| Compound | Symmetry | Method | Result |
|---|---|---|---|
| orthorhombic S₂Cl₂ | Fdd2 | r2SCAN+rVV10 shifted to the HSE06 gap | refractive index n (λ → ∞) 2.02; ε_inf 4.08; refractive index n (λ = 589 nm) 2.11; long-wavelength birefringence 0.113; birefringence at 589 nm 0.142; Abbe number 15 |
| CeCu2Cl6 | R3 | r2SCAN+rVV10 shifted to the HSE06 gap | refractive index n (λ → ∞) 2.28; ε_inf 5.20; refractive index n (λ = 589 nm) 2.93; long-wavelength birefringence 0.342; birefringence at 589 nm 0.152; absorption threshold for vertical transitions at α = 1 μm⁻¹ 1.81 eV |
| rhombohedral Np₃KCs₂S₈ | R3m | r2SCAN+rVV10 shifted to the HSE06 gap | refractive index n (λ → ∞) 2.37; ε_inf 5.61; refractive index n (λ = 589 nm) 2.23; long-wavelength birefringence 0.406; birefringence at 589 nm 0.087; absorption threshold for vertical transitions at α = 1 μm⁻¹ 1.36 eV |
| LiTi2O4 | C2/m | r2SCAN+U shifted to the HSE06 gap | refractive index n (λ → ∞) 2.60; ε_inf 6.75; refractive index n (λ = 589 nm) 1.90; long-wavelength birefringence 0.553; birefringence at 589 nm 0.566; absorption threshold for vertical transitions at α = 1 μm⁻¹ 1.51 eV |
| CdUMoO6 | P42nm | r2SCAN+U shifted to the HSE06 gap | refractive index n (λ → ∞) 2.45; ε_inf 5.99; refractive index n (λ = 589 nm) 2.94; long-wavelength birefringence 0.126; birefringence at 589 nm 0.050; absorption threshold for vertical transitions at α = 1 μm⁻¹ 1.90 eV |
| tetragonal ReLa₂O₅ | I4/m | r2SCAN shifted to the HSE06 gap | refractive index n (λ → ∞) 2.28; ε_inf 5.19; refractive index n (λ = 589 nm) 2.42; long-wavelength birefringence 0.172; birefringence at 589 nm 0.197; absorption threshold for vertical transitions at α = 1 μm⁻¹ 2.19 eV |
| rhombohedral C₉H₆N₁₂S₄Zn₄ | R3m | r2SCAN+rVV10 shifted to the HSE06 gap | refractive index n (λ → ∞) 1.86; ε_inf 3.45; refractive index n (λ = 589 nm) 1.90; long-wavelength birefringence 0.241; birefringence at 589 nm 0.262; Abbe number 29 |
| monoclinic In₂Li₂GeSe₆ | Cc | r2SCAN+rVV10 shifted to the HSE06 gap | refractive index n (λ → ∞) 2.45; ε_inf 6.01; refractive index n (λ = 589 nm) 2.64; long-wavelength birefringence 0.061; birefringence at 589 nm 0.084; absorption threshold for vertical transitions at α = 1 μm⁻¹ 2.73 eV |
| monoclinic Tc₃K₂S₆ | C2/c | r2SCAN shifted to the HSE06 gap | refractive index n (λ → ∞) 2.97; ε_inf 8.83; refractive index n (λ = 589 nm) 3.76; long-wavelength birefringence 0.124; birefringence at 589 nm 0.392; absorption threshold for vertical transitions at α = 1 μm⁻¹ 1.88 eV |
| triclinic FePbTl₂Br₆ | P-1 | r2SCAN+U+rVV10 shifted to the HSE06 gap | refractive index n (λ → ∞) 2.15; ε_inf 4.62; refractive index n (λ = 589 nm) 2.25; long-wavelength birefringence 0.050; birefringence at 589 nm 0.058; Abbe number 16 |
| triclinic CoY₆Br₁₀ | P-1 | r2SCAN+rVV10 shifted to the HSE06 gap | refractive index n (λ → ∞) 2.44; ε_inf 5.95; refractive index n (λ = 589 nm) 2.19; long-wavelength birefringence 0.111; birefringence at 589 nm 0.324; absorption threshold for vertical transitions at α = 1 μm⁻¹ 0.90 eV |
| rhombohedral Ca₇SeCl₁₂ | R-3 | r2SCAN+rVV10 shifted to the HSE06 gap | refractive index n (λ → ∞) 1.69; ε_inf 2.84; refractive index n (λ = 589 nm) 1.71; long-wavelength birefringence 0.006; birefringence at 589 nm 0.007; Abbe number 39 |